Computed values

According to r2SCAN meta-GGA, Rb2Li2ZnCdSe4 in No. 21 (on the lattice of Rb2Li2MgZnSe4) has a mean nearest-neighbour distance of 2.745 Å and a Cd-site bond length averaged over the 4 nearest neighbours of 2.668 Å.